With PBE+D3(BJ), we obtain for the (110) facet of fcc copper (3.8 Å thick) (remark: doubtful: it includes the strain energy of another functional's geometry) an E_surf of 2.38 J/m^2. When Cu (Fm-3m) is measured, the mean surface energy is 1.67 J/m² (solid-vapour, used for boundary data at 1065 C).